compound	space group	method	result
Ba2CuGa7	P4mm, tetragonal	r2SCAN meta-GGA	gallium 4p occupation number per atom 2.3; occupied Ga 4p band center relative to the Fermi level -2.96 eV
Au5La2Zn5	Pmmm, orthorhombic	r2SCAN meta-GGA	lanthanum 5d occupation number per atom 2.6; occupied La 5d band center relative to the Fermi level -2.54 eV; lanthanum 4f occupation number per atom 0.2; occupied La 4f band center relative to the Fermi level -2.45 eV; gold 5d occupation number per atom 9.7; occupied Au 5d band center relative to the Fermi level -4.99 eV
Mn16SiC4	C2/m	r2SCAN meta-GGA	manganese 3d occupation number per atom 5.7; occupied Mn 3d band center relative to the Fermi level -2.90 eV; silicon 3p occupation number per atom 3.4; occupied Si 3p band center relative to the Fermi level -4.39 eV; carbon 2p occupation number per atom 3.6; occupied C 2p band center relative to the Fermi level -4.94 eV
Rb3AgPu2O9	P-3m1	r²SCAN+U	plutonium 5f occupation number per atom 4.7; mean energy of the filled plutonium 5f states measured from the valence band edge -2.37 eV; oxygen 2p occupation number per atom 4.6; mean energy of the filled oxygen 2p states measured from the valence band edge -2.48 eV
Na2AgAsO4	Pmn21	r2SCAN meta-GGA	oxygen 2p occupation number per atom 5.1; mean energy of the filled oxygen 2p states measured from the valence band edge -2.73 eV
GeSn3V12	Pmmm, orthorhombic	r2SCAN meta-GGA	vanadium 3d occupation number per atom 4.0; occupied V 3d band center relative to the Fermi level -1.49 eV; tin 5s occupation number per atom 1.3; occupied Sn 5s band center relative to the Fermi level -8.64 eV; tin 5p occupation number per atom 3.3; occupied Sn 5p band center relative to the Fermi level -3.47 eV
GaLaO5Zr	C2/c, monoclinic	r2SCAN meta-GGA	gallium 4p occupation number per atom 0.7; mean energy of the filled gallium 4p states measured from the valence band edge -2.85 eV; zirconium 4d occupation number per atom 1.7; mean energy of the filled zirconium 4d states measured from the valence band edge -2.58 eV; oxygen 2p occupation number per atom 4.9; mean energy of the filled oxygen 2p states measured from the valence band edge -1.62 eV
Li2O4SnZn	Pc, monoclinic	r2SCAN meta-GGA	oxygen 2p occupation number per atom 5.2; mean energy of the filled oxygen 2p states measured from the valence band edge -1.86 eV
AgCu5Pd6	Cmmm, orthorhombic	r2SCAN meta-GGA	palladium 4d occupation number per atom 9.5; occupied Pd 4d band center relative to the Fermi level -2.45 eV; copper 3d occupation number per atom 9.8; occupied Cu 3d band center relative to the Fermi level -2.11 eV; silver 4d occupation number per atom 9.8; occupied Ag 4d band center relative to the Fermi level -4.48 eV
BaBi2Pd2	P2_1/m, monoclinic	r²SCAN+rVV10	barium 5p occupation number per atom 6.0; occupied Ba 5p band center relative to the Fermi level -13.68 eV; palladium 4d occupation number per atom 9.4; occupied Pd 4d band center relative to the Fermi level -2.95 eV; bismuth 6s occupation number per atom 1.8; occupied Bi 6s band center relative to the Fermi level -11.10 eV
BaCu3F12Li4	Im-3, cubic	r²SCAN+U	barium 5p occupation number per atom 5.9; mean energy of the filled barium 5p states measured from the valence band edge -8.81 eV; copper 3d occupation number per atom 9.1; mean energy of the filled copper 3d states measured from the valence band edge -2.26 eV; fluorine 2p occupation number per atom 5.8; mean energy of the filled fluorine 2p states measured from the valence band edge -2.16 eV
Bi2Rb3Se6Tl	C2/m, monoclinic	r²SCAN+rVV10	rubidium 4p occupation number per atom 6.0; mean energy of the filled rubidium 4p states measured from the valence band edge -10.65 eV; thallium 6s occupation number per atom 1.2; mean energy of the filled thallium 6s states measured from the valence band edge -5.59 eV; thallium 6p occupation number per atom 1.5; bismuth 6s occupation number per atom 2.0
C11H13ClF3N3O4S3	Cc, monoclinic	r²SCAN+rVV10	carbon 2p occupation number per atom 2.7; mean energy of the filled carbon 2p states measured from the valence band edge -5.77 eV; hydrogen 1s occupation number per atom 0.6; mean energy of the filled hydrogen 1s states measured from the valence band edge -6.30 eV; oxygen 2p occupation number per atom 4.8; mean energy of the filled oxygen 2p states measured from the valence band edge -3.89 eV
Sr5CaS6	C2/m	r²SCAN+rVV10	sulfur 3p occupation number per atom 5.5; mean energy of the filled sulfur 3p states measured from the valence band edge -1.14 eV
Bi3CaPd2	Pmc2_1, orthorhombic	r²SCAN+rVV10	palladium 4d occupation number per atom 9.4; occupied Pd 4d band center relative to the Fermi level -3.12 eV; bismuth 6s occupation number per atom 1.8; occupied Bi 6s band center relative to the Fermi level -11.00 eV; bismuth 6p occupation number per atom 3.4; occupied Bi 6p band center relative to the Fermi level -3.04 eV
MgO5Zn4	P3m1, trigonal	r2SCAN meta-GGA	zinc 3d occupation number per atom 9.9; mean energy of the filled zinc 3d states measured from the valence band edge -4.60 eV; oxygen 2p occupation number per atom 5.4; mean energy of the filled oxygen 2p states measured from the valence band edge -2.96 eV
C18Ca	P-62m, hexagonal	r²SCAN+rVV10	carbon 2p occupation number per atom 2.9; occupied C 2p band center relative to the Fermi level -7.75 eV
FrIrO6Te	Imma, orthorhombic	r2SCAN meta-GGA	iridium 5d occupation number per atom 6.3; mean energy of the filled iridium 5d states measured from the valence band edge -4.33 eV; tellurium 5s occupation number per atom 0.7; mean energy of the filled tellurium 5s states measured from the valence band edge -10.77 eV; tellurium 5p occupation number per atom 1.3; mean energy of the filled tellurium 5p states measured from the valence band edge -6.80 eV
LuCoSn	Pnma	r2SCAN meta-GGA	tin 5s occupation number per atom 1.3; occupied Sn 5s band center relative to the Fermi level -8.09 eV; tin 5p occupation number per atom 3.2; occupied Sn 5p band center relative to the Fermi level -2.92 eV
GdPSSe3	P-1, triclinic	r²SCAN+rVV10	sulfur 3p occupation number per atom 4.5; mean energy of the filled sulfur 3p states measured from the valence band edge -2.88 eV
CsRb2TlBi2	Ibam	r²SCAN+rVV10	thallium 6p occupation number per atom 1.8; bismuth 6s occupation number per atom 1.8; mean energy of the filled bismuth 6s states measured from the valence band edge -9.82 eV; bismuth 6p occupation number per atom 4.1; mean energy of the filled bismuth 6p states measured from the valence band edge -0.91 eV
AcCs2O7Pu2	I4/mmm, tetragonal	r²SCAN+U	plutonium 6d occupation number per atom 1.5; mean energy of the filled plutonium 6d states measured from the valence band edge -3.85 eV; plutonium 5f occupation number per atom 4.7; mean energy of the filled plutonium 5f states measured from the valence band edge -1.84 eV; oxygen 2p occupation number per atom 4.7; mean energy of the filled oxygen 2p states measured from the valence band edge -2.94 eV
CCaGeRu2	Cmcm, orthorhombic	r2SCAN meta-GGA	carbon 2p occupation number per atom 3.1; occupied C 2p band center relative to the Fermi level -4.15 eV
As2KPRb	Fmmm, orthorhombic	r²SCAN+rVV10	arsenic 4p occupation number per atom 3.7; mean energy of the filled arsenic 4p states measured from the valence band edge -2.94 eV; phosphorus 3p occupation number per atom 3.8; mean energy of the filled phosphorus 3p states measured from the valence band edge -3.01 eV
NbPd2Pt9	P4/mmm, tetragonal	r2SCAN meta-GGA	niobium 4d occupation number per atom 4.0; occupied Nb 4d band center relative to the Fermi level -4.04 eV; palladium 4d occupation number per atom 9.3; occupied Pd 4d band center relative to the Fermi level -2.70 eV; platinum 5d occupation number per atom 8.9; occupied Pt 5d band center relative to the Fermi level -3.52 eV
InLi2O4Rh	P2/m, monoclinic	r2SCAN meta-GGA	indium 5s occupation number per atom 0.6; mean energy of the filled indium 5s states measured from the valence band edge -6.05 eV; indium 5p occupation number per atom 0.7; mean energy of the filled indium 5p states measured from the valence band edge -4.92 eV; rhodium 4d occupation number per atom 7.4; mean energy of the filled rhodium 4d states measured from the valence band edge -2.26 eV
Cs3F8Mo	Cmc2_1, orthorhombic	r²SCAN+U	cesium 5p occupation number per atom 6.0; mean energy of the filled cesium 5p states measured from the valence band edge -6.13 eV; molybdenum 4d occupation number per atom 3.1; mean energy of the filled molybdenum 4d states measured from the valence band edge -5.20 eV; fluorine 2p occupation number per atom 5.6; mean energy of the filled fluorine 2p states measured from the valence band edge -3.57 eV
In8La2Pt	P4/mmm, tetragonal	r2SCAN meta-GGA	lanthanum 5d occupation number per atom 2.5; occupied La 5d band center relative to the Fermi level -2.34 eV; lanthanum 4f occupation number per atom 0.2; occupied La 4f band center relative to the Fermi level -1.21 eV; platinum 5d occupation number per atom 9.0; occupied Pt 5d band center relative to the Fermi level -3.75 eV
AgPd8Sn2	Immm, orthorhombic	r2SCAN meta-GGA	palladium 4d occupation number per atom 9.4; occupied Pd 4d band center relative to the Fermi level -2.58 eV; silver 4d occupation number per atom 9.8; occupied Ag 4d band center relative to the Fermi level -4.30 eV; tin 5s occupation number per atom 1.3; occupied Sn 5s band center relative to the Fermi level -8.18 eV
CoGe2Ti6	P-62m, hexagonal	r2SCAN meta-GGA	germanium 4p occupation number per atom 3.2; occupied Ge 4p band center relative to the Fermi level -3.04 eV
Cu12Au3Ga	P4/mmm	r2SCAN meta-GGA	copper 3d occupation number per atom 9.8; occupied Cu 3d band center relative to the Fermi level -2.92 eV; gold 5d occupation number per atom 9.7; occupied Au 5d band center relative to the Fermi level -5.24 eV; gallium 4s occupation number per atom 1.4; occupied Ga 4s band center relative to the Fermi level -7.20 eV
Cl4Cs2F2Ta	C2/m, monoclinic	r²SCAN+rVV10	fluorine 2p occupation number per atom 5.5; mean energy of the filled fluorine 2p states measured from the valence band edge -6.73 eV